Calculated properties

harmonic transition-state theory on r2SCAN+rVV10//rev-vdW-DF2 predicts that the reaction MoH2(Cp)* → MoH(Cp)* + H* on Mo(110) (remark: the same calculation in rev-vdW-DF2 missed its lab check on barriers; an adsorbate's ring lies on the surface, and has nearly left its metal) has a log10 of the site-normalized backward rate constant in s⁻¹ at unit coverages, 300 °C of 8.6.
HSE06 on r2SCAN geometries predicts that an O atom (neighbours Ga at 1.82 Å (which has 4 O), Ga at 1.82 Å (4 O), Zn at 2.15 Å (5 O); 2.85 Å from the defect) at interstitial H (charge -1; as H on metal; nearest metals In at 1.8 Å, In at 2.1 Å, Ga at 2.7 Å, Ga at 2.8 Å and In at 3.2 Å) in non-crystalline In–Ga–Zn oxide with [In]:[Ga]:[Zn] = 2:3:1 (remark: such values missed their lab check; a learned potential made the glass; the structure isn't a minimum in HSE06; usually not the lowest form at this charge; includes a lasting rearrangement of the glass) has a ¹⁷O C_Q of 5.41 MHz and a quadrupolar asymmetry parameter ηQ of 0.52.
r2SCAN+rVV10 gives monoclinic (P21/c) HfO2 with Al on 12.5% of the cation sites and Mo on 6.25% of the cation sites (stress-free, one quasi-random Hf26Al4Mo2O64 cell) an angle between the a and c axes of the monoclinic cell (β) of 98.6 deg and a volume per cation site of 33.58 Å3.
r2SCAN-D4//ωB97X-D3(BJ) predicts that the gas-phase ion-pair formation e⁻ + ScCl2(NHtBu) → ScCl2⁻ + NHtBu⁺ (rearranged) + e⁻ (remark: not checked against measurements) has a 0 K thermochemical threshold energy of 7.72 eV.
r2SCAN meta-GGA predicts that strontium at the germanium position (Sr_Ge) in quartz-type germanium dioxide (remark: this charge state isn't settled) has a nearest-neighbour distance dNN of Sr (neighbour: O), charge +3 of 2.40 Å, an off-centre displacement of the Sr atom at charge +3 of 1.20 Å, a nearest-neighbour distance dNN of Sr (neighbour: O), charge 0 of 2.44 Å, an off-centre displacement of the Sr atom at charge 0 of 1.44 Å, a nearest-neighbour distance dNN of Sr (neighbour: O), charge -1 of 2.45 Å and an off-centre displacement of the Sr atom at charge -1 of 1.25 Å.
a mean-field microkinetic model on r2SCAN+rVV10//rev-vdW-DF2 (worse than guessing on published processes) gives Rh-on-Rh(100) thermal ALD, MeCpRh(CHD) pulse then O3 pulse (doses: 10 Pa for 2 s then 100 Pa for 10 s, with 5 s purges, chd: 1,3-cyclohexadiene) (remark: this model missed its lab check; the model has no sink for the precursor's carbon, so any that stays limits growth; saturation is unsure, as dense layers rebuild the surface; no growth of Rh, with solid Rh2O3 favoured; that may be false, as this functional puts deposition too far uphill) a net number of Rh atoms deposited per unit area per cycle at 200 °C of 0.00 atoms/nm².
ωB97M-V//ωB97X-D3(BJ) gives the gas-phase dissociation SbCl2(NEtMe)⁺ → SbCl(NEtMe)⁺ + Cl (remark: not checked against measurements; the ion is at best metastable) a fragmentation energy at 0 K of 2.23 eV.
HSE06 + transition-state theory with r2SCAN prefactors gives interstitial H in amorphous In-Ga-Zn oxide (In:Ga:Zn = 3:1:2) (168-atom sample no. 3) (remark: a learned potential made the glass; the activation energy is too high, to judge by measurements; corrected for the glass's own relaxation) a base-10 logarithm of the defect diffusivity in cm²/s at 100 °C in the +1 charge state of -18.3, a base-10 logarithm of the defect diffusivity in cm²/s at 200 °C in the +1 charge state of -14.6, a base-10 logarithm of the defect diffusivity in cm²/s at 300 °C in the +1 charge state of -12.2 and a base-10 logarithm of the defect diffusivity in cm²/s at 400 °C in the +1 charge state of -10.6.
RPBE predicts that chlorine diffusion along the Σ5 (210)[001] symmetric tilt grain boundary in fcc copper (remark: the same calculation in r2SCAN missed its lab check) has a diffusion activation energy along [001], including any defect formation of 0.87 eV and a diffusion activation energy along [1-20], including any defect formation of 1.16 eV.
r2SCAN-D4//ωB97X-D3(BJ) predicts that the gas-phase dissociative ionization e⁻ + GaH2(NMe2) → GaH2 + NMe2⁺ (rearranged) + 2 e⁻ (remark: not checked against measurements) has a 0 K thermochemical threshold energy of 9.21 eV.
rev-vdW-DF2 predicts that SiHI2 on Ru/Si-terminated RuSi(110) (CsCl type) with 14.4 Si/nm² precoverage (simulation cell of 0.97 nm² in the surface plane) has a net adsorbate charge (Bader partitioning of the electron density) of -0.25 e, a change in surface work function after adsorption of 0.45 eV and a highest harmonic wavenumber of the adsorbate of 2114 cm-1.
HSE06-D3//r2SCAN+rVV10 predicts that Cl2 adsorbed on hydroxylated monoclinic HfO2(001), with 7.6 bridging OH per nm² (coverage 0.95 per nm², intact) (remark: not checked against measurements) has an energy of adsorption, negative when adsorption is favorable of -0.52 eV.
LC-ωPBE-D3(BJ)/SMD//B3LYP-D4 gives the aqueous cleavage of the Si-Si bond of SiH3-SiH3 (a cluster model of silicon) by HF (2 further explicit waters, etchant at 1 mol/L, associative path) (remark: this method missed its lab check) a Gibbs free energy barrier at 25 °C (largest rise from the reactants or any preceding minimum) of 124.6 kJ/mol and a log10(k_Eyring/s⁻¹) per bond at 25 °C with 1 mol/L etchant of -9.0.
r2SCAN on HSE06 geometries predicts that a pair made of nitrogen at the oxygen position and fluorine at the oxygen position (N_O–F_O) in cubic yttrium oxide [Ia-3] (charge +1, spin 1/2, about C1 symmetry, nucleus: O with 4 Y at 2.26 to 2.35 Å, 3.02 Å from the atom with the most spin) (remark: in a test radical the isotropic part was over 25% off the all-electron value) has a ¹⁷O isotropic hyperfine coupling constant of -12.3 MHz and a ¹⁷O dipolar hyperfine coupling T (A∥ = a_iso + 2T) of -6.48 MHz.
PBEsol on HSE06 geometries gives palladium at a substitutional site (Pd_C) in cubic diamond (carbon) (charge -2, spin 1, about C3v symmetry, nucleus: C with 4 C at 1.54 to 1.57 Å, 2.91 Å from the atom with the most spin, mean of 6 alike) an isotropic ¹³C hyperfine coupling constant of 5.90 MHz, a b(¹³C) (where A∥ = a + 2b) of 0.56 MHz and an atomic spin population (Voronoi partitioning) of 0.012 electrons.
r2SCAN+rVV10 predicts that a surface Al atom (bonded to 9 Al, and to O of the adsorbate; 0.3 Å above the adsorbate-free surface's top heavy atom) beside intact adsorbed iPrOH on bare Al(111) (coverage 0.91 per nm²) has a shortest Al–Al bond length of 2.83 Å, a largest bonded Al–Al distance of 3.01 Å and a bond length between surface Al and adsorbate O of 2.00 Å.